DFT results

r2SCAN+rVV10 predicts that BiInTe in Pnma has a Bi 6s PDOS per atom integrated over occupied states of 1.8, a centre of gravity of the occupied Bi 6s states with respect to the top of the valence band of -10.33 eV, a Bi 6p PDOS per atom integrated over occupied states of 3.1, a centre of gravity of the occupied Bi 6p states with respect to the top of the valence band of -2.01 eV, an In 5s PDOS per atom integrated over occupied states of 1.2 and a centre of gravity of the occupied In 5s states with respect to the top of the valence band of -5.53 eV.
r2SCAN+U predicts that Li4Cr3V3W2O16 in P1 has a Cr 3d PDOS per atom integrated over occupied states of 4.1, a centre of gravity of the occupied Cr 3d states with respect to the top of the valence band of -3.21 eV, a V 3d PDOS per atom integrated over occupied states of 3.1, a centre of gravity of the occupied V 3d states with respect to the top of the valence band of -2.52 eV, a W 5d PDOS per atom integrated over occupied states of 3.2 and a centre of gravity of the occupied W 5d states with respect to the top of the valence band of -5.40 eV.
DFT-r2SCAN gives CoGe13Si17P in Pm a Co 3d PDOS per atom integrated over occupied states of 8.0, a DOS-weighted average of E − EF over occupied Co 3d states of -1.83 eV, a Ge 4s PDOS per atom integrated over occupied states of 1.3, a DOS-weighted average of E − EF over occupied Ge 4s states of -9.34 eV, a Ge 4p PDOS per atom integrated over occupied states of 2.8 and a DOS-weighted average of E − EF over occupied Ge 4p states of -3.73 eV.
r2SCAN+rVV10 predicts that C6H14MgN8O14 in P-1 has a C 2p PDOS per atom integrated over occupied states of 2.6, a centre of gravity of the occupied C 2p states with respect to the top of the valence band of -4.54 eV, an O 2p PDOS per atom integrated over occupied states of 4.7, a centre of gravity of the occupied O 2p states with respect to the top of the valence band of -3.08 eV, a N 2p PDOS per atom integrated over occupied states of 2.6 and a centre of gravity of the occupied N 2p states with respect to the top of the valence band of -4.74 eV.